First-principles data

When SbB3O6 (C2) is calculated with r2SCAN meta-GGA, the isotropic aggregate VS is 3.281 km/s and the θD from elastic constants is 486.0 K. When AlGaNAs (R3m) ([0001], [11-20] shear strain component = +1.2%) is calculated with PET-MAD-S 1.6 (machine-learned potential), the energy difference ΔE with respect to the unstrained lattice is 0.336 meV per atom and the σ_shear is 0.582 GPa. When Bi2CdBa2 (Cmc21) is calculated with DFT-LDA, the mean atomic volume is 37.1 A^3/atom. We ran vdW-DF2 on Al3Pd2Co (P-3m1) and found that its mean atomic volume is 14.4 A^3/atom. When As2SSe2 (R-3m) is calculated with rVV10 (remark: doubtful: the gap is so narrow that the bands may be inverted), the electron effective mass is 0.11 m₀. We ran PBEsol+D3(BJ) on HgK2Te2 (I4/mmm) and found that its hole effective mass (harmonic mean over directions) is 0.630 m₀. When CsNaPtH2 (R3m) is calculated with WC, the formation enthalpy is -0.29 eV atom⁻¹. We ran DFT (PBEsol) on CaLa2Zn3 (P4/mmm) and found that its calculated electronic band gap is 0.00 eV. When AlPSe3 (C2/m) is calculated with rVV10, the mean atomic volume is 26.2 A^3/atom. When Sn5GeSi4 (Imm2) is calculated with r2SCAN meta-GGA, the unit cell dimension a is 4.270 angstrom, the unit-cell parameter b is 21.25 angstrom, the unit-cell parameter c is 6.043 angstrom, the ρ is 4.716 g/cm³, the ⟨dNN⟩ is 2.548 angstrom and the average distance between Si and its 4 nearest neighbours is 2.586 angstrom. We ran HISS on AgAuSc (P4/mmm) and found that its mean atomic volume is 18.5 A^3/atom. When NiAu3 (P63/mmc) is calculated with MACE-MPA-0 (machine-learned potential), the formation enthalpy is 0.09 eV atom⁻¹. We ran r2SCAN meta-GGA on Mg2Ge2PBi3 (C2) and found that its minimum distance from Ge to its nearest neighbors is 2.365 angstrom and its first-shell Ge bond distance (max.) is 2.365 angstrom. We ran optB88-vdW on Sc2HfAg (P4/mmm) (remark: doubtful) and found that its mean density of states in a window of roughly ±0.2 eV centred on EF is 1.074 states/eV per atom and its average vF is 2.725 10⁵ m/s. We ran DFT (PBEsol) on Co2RhTi (P4/mmm) and found that its mean atomic volume is 11.9 A^3/atom. We ran HSE06 hybrid DFT on A-type gadolinium sesquioxide and found that its maximum site-projected spin moment is 6.921 μ_B.